[DFT-PBEsol] D022 VPd₃, +1% biaxial strain in the (001) plane: density of states N(E) averaged over approximately EF ± 0.2 eV = 0.829 states/eV per atom, mean Fermi velocity ⟨vF⟩ = 2.875 10⁵ m/s, degree of spin polarisation around EF = 22.09 %, largest local spin magnetic moment μ_spin = 0.358 μB, energy relative to the unstrained structure = 2.385 meV atom⁻¹, mean in-plane stress σ∥ (positive = tensile) = 2.733 GPa
[MS-B86bl] Ti₆In₂O [P4/mmm, tetragonal]: density of states N(E) averaged over approximately EF ± 0.2 eV = 1.142 states/eV per atom
[DFT (LDA)] ScZr₅ [P-62m, hexagonal]: density of states N(E) averaged over approximately EF ± 0.2 eV = 0.774 states/eV per atom
[DFT (r2SCAN)] Ba₂O₅I [C2, monoclinic]: density of states N(E) averaged over approximately EF ± 0.2 eV = 0.511 states/eV per atom
[DFT (LDA)] MgAl₂Si₂ [P-3m1, trigonal]: density of states N(E) averaged over approximately EF ± 0.2 eV = 0.193 states/eV per atom
[DFT-PBEsol] Ru₂Al₃ [P-3m1, trigonal]: density of states N(E) averaged over approximately EF ± 0.2 eV = 0.374 states/eV per atom, direction-averaged Drude plasma frequency = 3.783 eV, unscreened plasma energy in the basal plane = 4.068 eV, direction-averaged resistivity scaling figure of merit (ρ0λ) = 19.14 10⁻¹⁶ Ω m², resistivity–mean free path product in the basal plane = 16.95 10⁻¹⁶ Ω m², product of resistivity and electron mean free path along the c direction = 25.79 10⁻¹⁶ Ω m²
[DFT (r2SCAN)] RuRh [P-6m2, hexagonal]: density of states N(E) averaged over approximately EF ± 0.2 eV = 1.073 states/eV per atom, mean Fermi velocity ⟨vF⟩ = 4.727 10⁵ m/s, modulus of rigidity (Hill average) = 148.9 GPa, modulus of elasticity (Hill average) = 385.6 GPa, elastic constant C11 = 541.9 GPa, elastic constant C12 = 191.4 GPa
[DFT (r2SCAN)] MoAl₂ [Pmmn, orthorhombic], on the lattice of TiAl2: density of states N(E) averaged over approximately EF ± 0.2 eV = 0.537 states/eV per atom, direction-averaged Drude plasma frequency = 5.026 eV, direction-averaged resistivity scaling figure of merit (ρ0λ) = 12.02 10⁻¹⁶ Ω m²